1. aqueous oxidation of the Si-B bond of SiH2(OH)-BH3⁻ (a cluster model of boron-doped silicon) by ClO⁻, oxidation in a single elementary step, 1 molar etchant, 3 more waters included explicitly: ωB97M-V/SMD//B3LYP-D4 (remark: this method missed its lab check; continuum solvation is poor at so high a charge) electronic energy of the reactant complex relative to the separated reactants -37.0 kJ/mol, electronic energy of the transition state relative to the separated reactants (Si-O forms, B-O forms, Si-B breaks and O-Cl breaks) 23.3 kJ/mol, electronic energy of the product complex relative to the separated reactants -526.5 kJ/mol
2. HF-assisted peracetic acid oxidation of the Si–H bond in Si(SiH3)2F-H in water (Si cluster model), 3 additional explicit water molecules, 1 M preassociated etchant, stepwise oxidation: ωB97M-V/SMD//B3LYP-D4 (remark: this method missed its lab check) electronic energy of the reactant complex relative to the separated reactants -31.1 kJ/mol, electronic energy of the first transition state relative to the separated reactants (Si-O forms and H transfer) -16.1 kJ/mol, electronic energy of the intermediate relative to the separated reactants (adduct) -14.8 kJ/mol, electronic energy of the second transition state relative to the separated reactants (H-O forms, Si-H breaks, O-O breaks and 2 H transfers) 43.3 kJ/mol, electronic energy of the product complex relative to the separated reactants -484.7 kJ/mol
3. H3PO4-assisted hydrolysis of the Si-O bond of Si(OH)2F-OH in aqueous solution, associative pathway, 3 additional explicit waters, etchant concentration 1 mol/L: ωB97M-V/SMD//B3LYP-D4 (remark: this method missed its lab check) electronic energy of the reactant complex relative to the separated reactants -49.4 kJ/mol, electronic energy of the first transition state relative to the separated reactants (Si-O forms) -29.7 kJ/mol, electronic energy of the first intermediate relative to the separated reactants (adduct) -35.4 kJ/mol, electronic energy of the second transition state relative to the separated reactants (2 H transfers) -10.9 kJ/mol, electronic energy of the second intermediate relative to the separated reactants (adduct) -16.0 kJ/mol, electronic energy of the third transition state relative to the separated reactants (H transfer) -18.6 kJ/mol
4. the aqueous cleavage of the Si-Ge bond of SiH(GeH3)(OH)-GeH3 (a cluster model of SiGe) by HF with H3O⁺, 3 further explicit waters, etchant at 1 mol/L, its parts already together, associative path: ωB97M-V/SMD//B3LYP-D4 (remark: this method missed its lab check) electronic energy of the reactant complex relative to the separated reactants -41.3 kJ/mol, electronic energy of the first transition state relative to the separated reactants (Si-F forms and 2 H transfers) -14.2 kJ/mol, electronic energy of the intermediate relative to the separated reactants (adduct) -52.0 kJ/mol, electronic energy of the second transition state relative to the separated reactants (Si-Ge breaks and 2 H transfers) 21.4 kJ/mol, electronic energy of the product complex relative to the separated reactants -141.1 kJ/mol
5. the aqueous cleavage of the Ge-Si bond of Ge(OH)F2-SiH3 (a cluster model of SiGe) by HF, 3 further explicit waters, etchant at 1 mol/L, associative path: ωB97M-V/SMD//B3LYP-D4 (remark: this method missed its lab check) electronic energy of the reactant complex relative to the separated reactants -29.2 kJ/mol, electronic energy of the first transition state relative to the separated reactants (Ge-F forms and H transfer) -31.1 kJ/mol, electronic energy of the intermediate relative to the separated reactants (adduct) -49.8 kJ/mol, electronic energy of the second transition state relative to the separated reactants (Ge-Si breaks and H transfer) 142.8 kJ/mol, electronic energy of the product complex relative to the separated reactants -54.2 kJ/mol
6. aqueous cleavage of the Ge-O bond of Ge(GeH3)2(OH)-OGeH3 (a cluster model of germanium's native oxide) by H2O2 (keeping its O-O bond), associative pathway, 3 additional explicit waters, etchant concentration 1 mol/L: ωB97M-V/SMD//B3LYP-D4 (remark: this method missed its lab check) electronic energy of the reactant complex relative to the separated reactants -51.1 kJ/mol, electronic energy of the first transition state relative to the separated reactants (Ge-O forms and 2 H transfers) 28.9 kJ/mol, electronic energy of the first intermediate relative to the separated reactants (adduct) 20.2 kJ/mol, electronic energy of the second transition state relative to the separated reactants (H transfer) 24.7 kJ/mol, electronic energy of the second intermediate relative to the separated reactants (adduct) 17.1 kJ/mol, electronic energy of the third transition state relative to the separated reactants (Ge-O breaks and 2 H transfers) 38.7 kJ/mol
7. Ge(OH)F2-SiH3 + CH3C(O)OOH reaction in water (Ge-Si bond oxidation, cluster model of SiGe), with 3 extra water molecules treated explicitly, 1 mol L⁻¹ etchant, oxidation via a multistep mechanism: ωB97M-V/SMD//B3LYP-D4 (remark: this method missed its lab check) electronic energy of the reactant complex relative to the separated reactants -39.8 kJ/mol, electronic energy of the first intermediate relative to the separated reactants (with the bond broken and nothing in its place) -73.3 kJ/mol, electronic energy of the second transition state relative to the separated reactants (2 H transfers) -68.9 kJ/mol, electronic energy of the second intermediate relative to the separated reactants (with the bond broken and nothing in its place) -94.3 kJ/mol, electronic energy of the third transition state relative to the separated reactants (2 Ge-O bonds form, O-O breaks and H transfer) -31.4 kJ/mol, electronic energy of the product complex relative to the separated reactants -501.4 kJ/mol
8. aqueous cleavage of the Ge-O bond of Ge(GeH3)3-OH (a cluster model of germanium) by acid hydrolysis with H3O⁺, associative pathway, 3 additional explicit waters, etchant concentration 1 mol/L: ωB97M-V/SMD//B3LYP-D4 (remark: this method missed its lab check) electronic energy of the reactant complex relative to the separated reactants -55.0 kJ/mol, electronic energy of the first transition state relative to the separated reactants (Ge-O forms and H transfer) -30.0 kJ/mol, electronic energy of the intermediate relative to the separated reactants (adduct) -48.0 kJ/mol, electronic energy of the product complex relative to the separated reactants -54.5 kJ/mol
9. H2F3⁻-induced splitting of the B–O bond in the borosilicate glass model B(OH)F-OSi(OH)3 under aqueous conditions, associative pathway, 3 additional explicit waters, etchant concentration 1 mol/L: ωB97M-V/SMD//B3LYP-D4 (remark: this method missed its lab check) electronic energy of the reactant complex relative to the separated reactants -62.2 kJ/mol, electronic energy of the first transition state relative to the separated reactants (B-F forms and 2 H transfers) -45.8 kJ/mol, electronic energy of the intermediate relative to the separated reactants (adduct) -105.9 kJ/mol, electronic energy of the product complex relative to the separated reactants -99.9 kJ/mol
10. aqueous etch step in which H2O cleaves the Ge-Ge bond of GeH(GeH3)(OH)-GeH3 (cluster model of Ge) with assistance from H3PO4, microsolvated by 3 additional H2O, c(etchant) = 1 mol/L, direct path without an adduct: ωB97M-V/SMD//B3LYP-D4 (remark: this method missed its lab check) electronic energy of the reactant complex relative to the separated reactants -42.8 kJ/mol, electronic energy of the first transition state relative to the separated reactants (Ge-O forms, Ge-Ge breaks and H transfer) 95.1 kJ/mol, electronic energy of the intermediate relative to the separated reactants (with the bond broken and a new group on the center) 83.9 kJ/mol, electronic energy of the second transition state relative to the separated reactants (H transfer) 86.5 kJ/mol, electronic energy of the product complex relative to the separated reactants -33.2 kJ/mol
11. the aqueous cleavage of the Si-O bond of SiF3-OGa(OH)2(H2O) (a cluster model of a silicate of Ga) by HF2⁻, 3 further explicit waters, etchant at 1 mol/L, associative path: ωB97M-V/SMD//B3LYP-D4 (remark: this method missed its lab check; includes the metal's uptake of water; the metal may hold too few waters; forms with a further bridge, which can be much lower, were left out) electronic energy of the reactant complex relative to the separated reactants -69.7 kJ/mol, electronic energy of the first transition state relative to the separated reactants (Si-F forms and H transfer) -72.1 kJ/mol, electronic energy of the first intermediate relative to the separated reactants (adduct) -109.0 kJ/mol, electronic energy of the second transition state relative to the separated reactants (2 H transfers) -94.4 kJ/mol, electronic energy of the second intermediate relative to the separated reactants (adduct) -99.0 kJ/mol, electronic energy of the third transition state relative to the separated reactants (Si-F forms and H transfer) -91.1 kJ/mol
12. the aqueous cleavage of the Ge-O bond of Ge(OH)3-OSiH3 (a cluster model of SiGe's oxide) by H3PO4, 2 further explicit waters, etchant at 1 mol/L, associative path: ωB97M-V/SMD//B3LYP-D4 (remark: this method missed its lab check) electronic energy of the reactant complex relative to the separated reactants -45.6 kJ/mol, electronic energy of the first transition state relative to the separated reactants (Ge-O forms) -36.8 kJ/mol, electronic energy of the first intermediate relative to the separated reactants (adduct) -49.2 kJ/mol, electronic energy of the second transition state relative to the separated reactants (H transfer) -27.8 kJ/mol, electronic energy of the second intermediate relative to the separated reactants (adduct) -31.8 kJ/mol, electronic energy of the third transition state relative to the separated reactants (Ge-O breaks) -29.8 kJ/mol
13. Si-N bond scission by aqueous HF in Si(OH)3-NHSiH3 (a model cluster for Si3N4), etchant 1 mol dm⁻³, 1 additional explicit solvent water, associative mechanism: ωB97M-V/SMD//B3LYP-D4 (remark: this method missed its lab check) electronic energy of the reactant complex relative to the separated reactants -24.5 kJ/mol, electronic energy of the first transition state relative to the separated reactants (Si-F forms) -0.3 kJ/mol, electronic energy of the intermediate relative to the separated reactants (adduct) -80.3 kJ/mol, electronic energy of the second transition state relative to the separated reactants (Si-N breaks) -62.4 kJ/mol, electronic energy of the product complex relative to the separated reactants -81.1 kJ/mol
14. OH⁻-induced Si-O bond cleavage of the Si(C6H5)(OH)2-OSiH3 cluster (low-k film or silane monolayer model) in aqueous solution, associative pathway, 3 additional explicit waters, etchant concentration 1 mol/L: ωB97M-V/SMD//B3LYP-D4 (remark: this method missed its lab check) electronic energy of the reactant complex relative to the separated reactants -93.8 kJ/mol, electronic energy of the first transition state relative to the separated reactants (Si-O forms) -44.8 kJ/mol, electronic energy of the intermediate relative to the separated reactants (adduct) -76.6 kJ/mol, electronic energy of the second transition state relative to the separated reactants (Si-O breaks) -54.1 kJ/mol, electronic energy of the product complex relative to the separated reactants -93.3 kJ/mol
15. aqueous cleavage of the Ti-N bond of Ti(OOH)(OH)2-NHTi(OH)3 (a cluster model of titanium nitride in peroxide) by HO2⁻ (keeping its O-O bond), 3 extra explicit H2O, [etchant] = 1 M, incoming ligand coordinates to the metal first: ωB97M-V/SMD//B3LYP-D4 (remark: this method missed its lab check; includes the metal's uptake of water; the metal may hold too few waters; forms with a further bridge, which can be much lower, were left out) electronic energy of the reactant complex relative to the separated reactants -132.1 kJ/mol, electronic energy of the second transition state relative to the separated reactants (H transfer) -111.1 kJ/mol, electronic energy of the second intermediate relative to the separated reactants (with the bond whole and a new group other than water on the metal) -161.8 kJ/mol, electronic energy of the third transition state relative to the separated reactants (H transfer) -141.9 kJ/mol
16. the aqueous cleavage of the Si-N bond of Si(NHSiH3)(NH2)2-NH2 (a cluster model of silicon nitride) by HF with HCl, 3 further explicit waters, etchant at 1 mol/L, its parts already together, associative path: ωB97M-V/SMD//B3LYP-D4 (remark: this method missed its lab check) electronic energy of the reactant complex relative to the separated reactants -111.5 kJ/mol, electronic energy of the first transition state relative to the separated reactants (Si-O forms) -102.1 kJ/mol, electronic energy of the first intermediate relative to the separated reactants (adduct) -137.4 kJ/mol, electronic energy of the second intermediate relative to the separated reactants (adduct) -142.2 kJ/mol, electronic energy of the second transition state relative to the separated reactants (2 H transfers) -138.7 kJ/mol, electronic energy of the third intermediate relative to the separated reactants (adduct) -171.5 kJ/mol